DFT results

Formula; Space group; Functional; Elastic modulus C44 [GPa]; Hill-averaged Poisson ratio; v_L (polycrystal) [km/s]; Isotropic aggregate V_S [km/s]; θ_D^el [K]
Sn3GeO8; R-3; rigid-ion Morse (force field); 114.3; 0.277; 7.524; 4.179; 632.2